| crystal | space group | case | method | remark | uniaxial stress (tension positive) [GPa] |
|---|---|---|---|---|---|
| FeTe2Zr6 | P-62m | +1.5% uniaxial strain along [1-100] | PBEsol | doubtful | 2.256 |
| Co8NbTaTi2 | R3m | +4.5% uniaxial strain along [11-20] | PBEsol | - | 13.61 |